* reaction Al(N(CH3)2)Cl2* → AlCl2* + N(CH3)2* on Al/Cu-terminated θ-CuAl2(101): rev-vdW-DF2 breaking Al-N bond distance at the TS 3.01 Å, absolute value of the transition-state imaginary frequency, frozen slab 173 1/cm, net adsorbate charge at the transition state from Bader analysis -0.35 e, zero-point vibrational energy correction to the forward reaction barrier -0.04 eV
* the reaction Al(N(CH3)2)3F* → Al(N(CH3)2)2F* + N(CH3)2* on Al/Ru-terminated RuAl(110): rev-vdW-DF2 breaking Al-N bond distance at the TS 2.48 Å, absolute value of the transition-state imaginary frequency, frozen slab 71 1/cm, net adsorbate charge at the transition state from Bader analysis -0.42 e, zero-point vibrational energy correction to the forward reaction barrier -0.01 eV